| crystal | space group | system | theory | remark | result |
|---|---|---|---|---|---|
| an interstitial N2 molecule in amorphous In-Ga-Zn oxide (In:Ga:Zn = 2:3:1) | - | charge 0, as an N2 molecule, with N bonded to no metal, and N bonded to no metal | DFT (r2SCAN) | a learned potential made the glass | N-N bond length 1.092 Å; highest harmonic wavenumber of the defect's atoms, with the host held 2416 cm-1; mean Bader charge of that N -0.03 e |
| quartz (silicon dioxide) | P3_221 | B_Si–B_Si, charge -1, spin 1/2, about C1 symmetry, nucleus: Si with 4 O at 1.60 to 1.63 Å, 3.81 Å from the atom with the most spin | r²SCAN on HSE06 geometries | - | net spin on the atom (in its Voronoi cell) 0.002 electrons |
| the gas-phase reaction Pb(NEt2)2 → Pb(NHEt)(NEt2) + C2H4 | - | - | ωB97M(2)//PBE0-D3(BJ) | not checked against measurements | reaction enthalpy at 298 K 66.1 kJ/mol |
| a-TiO2 slab with 4.1 surface OH per nm² | - | reaction O-H* + Ru(EtCp)(dmpd) → O-Ru(EtCp)* + Hdmpd (Ru(EtCp)(dmpd) = (2,4-dimethylpentadienyl)(ethylcyclopentadienyl)ruthenium), 1.46 nm² cell | HSE06-D3(BJ)//r²SCAN+rVV10 | r2SCAN+rVV10 missed its lab check on barriers; a lower path may exist; one patch of a glass that a learned potential made | activation barrier (from the adsorbed state) 0.95 eV; transition-state energy (relative to the separated reactants) -0.75 eV |